When ordered Cd$_{0.5}$Hg$_{0.5}$Te in P3m1, no. 156 (under uniaxial strain of -2% in the [11$\bar{2}$0] direction) is calculated with PET-OMAD-S (machine-learned potential), the minimum optical phonon frequency ω$_{min}$ at the Γ point (imaginary modes negative) is 19.77 1/cm.
We ran HSE06 on an atomically thin sheet of ordered WSe$_{1.5}$Te$_{0.5}$ and found that its calculated smallest valence-to-conduction band gap at the same k-point is 1.854 eV.
When an atomically thin sheet of PdNb$_{2}$S$_{3}$Se$_{3}$ (under an in-plane biaxial strain of +1.2%) is calculated with PBEsol, the density of states within about 0.2 eV of the Fermi energy is 0.177 states/eV per atom, the energy relative to the unstrained structure is 2.432 meV atom⁻¹ and the average in-plane stress σ$_{2D}$ (+ tensile, − compressive) is 1.146 N/m.
We ran HSE06@PBE on ordered W$_{0.75}$Mo$_{0.25}$Se$_{2}$ in Pmm2, no. 25 (under uniaxial strain of +0.8% in the [100] direction) and found that its calculated bandgap energy is 1.34 eV.